DFT results

ZrTe2 (R-3m) by rVV10 → density of states within about 0.2 eV of the Fermi level 0.345 states/eV per atom
MoPdNi2Ge2 (P4mm) by SCAN → density of states within about 0.2 eV of the Fermi level 0.789 states/eV per atom